compound	space group	case	method	remark	result
amorphous MoO3 with 4.1 OH/nm² (model of the native oxide on Mo)	-	reaction O-H* + butanal → O-(butanal·H)*, 1.46 nm² surface unit cell	ωB97M-V//r2SCAN+rVV10	not checked against measurements; one patch of a glass that a learned potential made	reaction energy (from the separated reactants to the adsorbed products, with the surface annealed) -1.07 eV
amorphous Ga-Zn oxide (Ga:Zn = 2:1)	-	Zn atom (bonded to 5 O at 1.91 to 2.49 Å), defect-free, quenched sample 2	LAK on r2SCAN geometries	such values missed their lab check; a learned potential made the glass	quadrupole coupling C_Q of ⁶⁷Zn -28.5 MHz
an isolated pair of neutral Cr and W atoms	-	lowest electronic state found	scalar-relativistic r2SCAN	-	energy of the next electron configuration found above the lowest (0.3 Å apart) 0.38 eV; energy of the next electron configuration found above the lowest (0.35 Å apart) 0.64 eV; energy of the next electron configuration found above the lowest (0.4 Å apart) 0.38 eV; energy of the next electron configuration found above the lowest (0.45 Å apart) 0.13 eV; energy of the next electron configuration found above the lowest (0.5 Å apart) 0.03 eV; energy of the next electron configuration found above the lowest (0.6 Å apart) 0.32 eV
gas-phase reaction Si(CH3)3(NHSi(CH3)3) + SiH(OSiH3)3 → SiH(CH3)3 + Si(CH3)3(NHSi(OSiH3)3)	-	second reactant: a molecular model of a hydride; surface modeled: silica	PBE0-D3(BJ)//ωB97X-D3(BJ)	not checked against measurements	reaction enthalpy at 298 K -25.0 kJ/mol
α-cristobalite SiO2(101) with single silanols (one OH per surface Si) at 4.9 per nm²	-	reaction O-SiMe3* + NH2 → O-SiMe2(CH2)* + NH3 (hydrogen abstraction by a radical; following O-H* + SiMe3(NMe2) → O-SiMe3* + HNMe2; the grafted Si is bonded to one O of the surface), surface cell area 1.63 nm²	transition-state theory on ωB97M-V//r2SCAN+rVV10	not checked against measurements; depends on whether the radical takes a hydrogen bond	log10 of the rate constant of crossing the barrier in s⁻¹ (from the adsorbed state, 300 °C) 7.0; log10 of the rate constant of crossing the barrier in s⁻¹ (from the adsorbed state, 400 °C) 8.0
N substituting for one Ta atom at a depth of 4.0 Å in Al-terminated Al3Ta(110)	-	structural relaxation displaces nitrogen from the site	BEEF-vdW on rescaled rev-vdW-DF2 geometries	the same calculation in rev-vdW-DF2 missed its lab check on pure metals	substitution energy (N taken from gaseous NH3 minus 3/2 H2, Ta returned to solid Ta) 2.33 eV
N on O's site in amorphous In-Ga-Zn oxide (In:Ga:Zn = 3:1:1)	-	at an O site originally bonded to In at 2.12 Å, In at 2.24 Å, In at 2.34 Å, In at 2.37 Å	r2SCAN meta-GGA	a learned potential made the glass; not checked against measurements, and a related check on crystals missed; one site in one model; includes a lasting rearrangement of the glass	transition level above valence band (+1/-1) 0.87 eV
t-phase ZrO2 (space group P42/nmc) with 6.25 cation% Ti	-	zero pressure, one Zr30Ti2O64 SQS	r2SCAN meta-GGA	not checked against measurements; the cell is held, and may deform if free	mean optical permittivity 5.13
HfSiO4	I41/amd	vacancy of O next to interstitial H, charge 0, spin 1/2, about Cs symmetry, nucleus: O with 1 Si at 1.62 Å and 2 Hf at 2.10 to 2.24 Å, 4.41 Å from the atom with the most spin, mean of 2 alike	HSE06 hybrid DFT	this charge is never the stable one	net p spin on the atom (in its PAW sphere) 0.010 electrons
amorphous gallium zinc oxide with an atomic Ga:Zn ratio of 1:5	-	Zn atom (neighbours O at 1.92, 1.98, 2.03 and 2.05 Å; nearest metal Zn at 2.85 Å; 4.3 Å from the defect) at an O vacancy (charge +1; the missing O was bonded to 2 Ga and 1 Zn; nearest metals Ga at 1.6 Å, Zn at 2.0 Å, Ga at 2.9 Å, Zn at 3.0 Å and Ga at 3.4 Å)	HSE06 on r2SCAN geometries	a learned potential made the glass; this form is never the stable one in HSE06	net s spin on the atom (in its PAW sphere) 0.002 electrons; net p spin on the atom (in its PAW sphere) 0.002 electrons; net d spin on the atom (in its PAW sphere) 0.001 electrons
interstitial Cu in amorphous Ta2O5	-	total charge +1, EF halfway between the band edges, sample mean over cells with the metal at each cell's lowest-energy site	r2SCAN+rVV10 on r2SCAN geometries	not checked against measurements; a learned potential made the glass	solution energy (against bulk Cu) 0.01 eV; solution energy (against a free Cu atom) -4.13 eV
amorphous In-Ga-Zn oxide (In:Ga:Zn = 1:2:1)	-	In atom (neighbours O at 2.04, 2.16 and 2.16 Å; nearest metal Ga at 2.88 Å; 1.89 Å from the defect) with the most spin in its sphere at an O vacancy (charge +1; the missing O was bonded to 1 In, 1 Ga and 1 Zn; nearest metals In at 1.9 Å, Zn at 2.0 Å, Ga at 2.6 Å, Ga at 3.7 Å and Ga at 3.9 Å)	r2SCAN meta-GGA	a learned potential made the glass; this form is never the stable one in HSE06	net s spin on the atom (in its PAW sphere) 0.182 electrons; net p spin on the atom (in its PAW sphere) 0.112 electrons; net d spin on the atom (in its PAW sphere) -0.007 electrons
rutile SnO2	P42/mnm	Ga on Sn's site, charge -1, no free-carrier scattering, averaged over directions	HSE06 (partly with r2SCAN force constants) + T-matrix and Boltzmann transport	the same calculation in r2SCAN missed its lab check on dopants that give free carriers; the defect's scattering is probably a little low	threshold defect concentration (lowering the lattice thermal conductivity at 300 K by 10%) 1.3e+20 cm⁻³
zinc-blende InP	F-43m	Bi on In's site, neutral, 1e20 defects/cm³	HSE06 (partly with r2SCAN force constants) + T-matrix and Boltzmann transport	the same calculation in r2SCAN missed its lab check; from a small supercell, whose images affect the defect strongly	mean phonon-defect scattering rate from the mass change alone (0.5 THz) 0.034 ns⁻¹; mean phonon-defect scattering rate from the mass change alone (1 THz) 1.0 ns⁻¹; mean phonon-defect scattering rate from the mass change alone (1.5 THz) 27 ns⁻¹; mean phonon-defect scattering rate from the mass change alone (2 THz) 31 ns⁻¹; mean phonon-defect scattering rate from the mass change alone (3 THz) 16 ns⁻¹
3L WSe2 (AbA CaC AbA)	-	stacking listed bottom to top, anions in uppercase	r2SCAN+rVV10	not checked against measurements	mean electrostatic potential at layer 2's atoms minus layer 1's (from the bottom) 53.2 mV; electron transfer upward from layer 1 to layer 2 -1.50 ×10¹² cm⁻²; mean electrostatic potential at layer 3's atoms minus layer 2's (from the bottom) -53.2 mV; electron transfer upward from layer 2 to layer 3 1.50 ×10¹² cm⁻²
atomic nitrogen occupying a subsurface interstice of nickel/silicon-terminated NiSi(111)	-	axes b < a < c, the most weakly bound atom of an adsorbed layer of 10.4 N atoms/nm² (8 per cell), with the others left on the surface, most stable site 2.15 to 4.3 Å deep	rev-vdW-DF2	-	largest displacement of a host atom (in the cell, from all its N atoms together) 1.00 Å; strain energy of the host lattice (in the cell, from all its N atoms together) 5.54 eV
InN	P63mc	I2 stacking fault on (0001), under 3% tensile strain along the plane's normal, counting the work against that constant stress, repeated every 47 Å	TASK on r2SCAN geometries	not checked against measurements	calculated band gap without the fault 0.407 eV
the reaction CH2OH* → CH2* + OH* on Mo(111)	-	-	harmonic transition-state theory on r2SCAN+rVV10//rev-vdW-DF2	the same calculation in rev-vdW-DF2 missed its lab check on barriers	log10 of the forward rate constant in s⁻¹ (200 °C) 9.3; log10 of the forward rate constant in s⁻¹ (300 °C) 10.0; log10 of the forward rate constant in s⁻¹ (400 °C) 10.6; log10 of the backward rate constant in s⁻¹ (300 °C, per site at unit coverages) -3.2
5-atom Ru cluster on the bare (001) surface of tetragonal, β-Mo2N-type W2N	-	not reacted with the substrate	r2SCAN+rVV10	this method missed its lab check; a larger cell may hold a lower, longer shape; rests on an intact structure that is metastable against reacting with the surface; the slab's magnetism may be an artefact; the surface is metastable, as it has a lower form	energy of the heaped or upright form less the flat-lying form 1.03 eV
bare Cu(111)	-	reaction MoO2Cl2 → MoO2Cl* + Cl* at a full inhibitor layer of ethanol (bound by EtOH → C2H5O* + ½ H2; 4.7 per nm²), less one molecule per cell,, 1.48 nm² cell, gas at 10 Pa	transition-state theory on optB88-vdW//r2SCAN+rVV10	not checked against measurements; the inhibitors move aside, over an unknown barrier; the product can fall back, so it assumes a further step that takes 1 s; with estimated vibrations	log10 of the net rate per site in s⁻¹, ignoring competing reactions (250 °C) -0.4; log10 of the net rate per site in s⁻¹, ignoring competing reactions (400 °C) -3.1; log10 of the net rate per site in s⁻¹, ignoring competing reactions (550 °C) -4.8
freestanding HfO2 membrane with (100) faces and 6 cation layers, derived from the polar oIII polymorph (Pca2_1)	-	polar axis c, 1×2 cell, bare, doped with 1 Al for Hf and 1 interstitial H per 51 Å² cell, dopants in the outermost cation layer	r2SCAN on r2SCAN+rVV10 geometries	not checked against measurements; the doped film is only metastable	solution energy (taking up corundum and H2O and giving off monoclinic HfO2) -1.158 eV per Al; change on doping in the vacuum-level step (face near the dopants minus far face) -0.13 eV
baddeleyite-type HfO2	-	P substitutional on Hf, charge 0, spin 1/2, about C1 symmetry, nucleus: Hf with 7 O at 2.03 to 2.23 Å, 3.44 Å from the atom with the most spin	r2SCAN on HSE06 geometries	this charge is never the stable one; the isotropic part lacks core polarization	isotropic ¹⁷⁷Hf hyperfine coupling a 14.2 MHz; axial ¹⁷⁷Hf hyperfine coupling b (A∥ = a + 2b) 1.57 MHz
polar orthorhombic (Pca21) HfO2 with Y on 6.25% of the cation sites and compensating vacancies on 1.56% of the O sites	-	(001) film at -3% biaxial strain, one quasi-random Hf30Y2O63 cell	DFT-LDA	not checked against measurements	calculated band gap (counting any defect levels) 3.31 eV
clean Si0.25Ge0.75(001)-2×1	-	band of the umbrella of SiH3 bonded to Si (one mode per cell) at the reacting site after the step SiH4(g) → SiH3* + H* (at the two atoms of one dimer (bare Si and bare Si)), 2.5 nm² cell	rev-vdW-DF2	the product may have lower forms	harmonic wavenumber 830 cm-1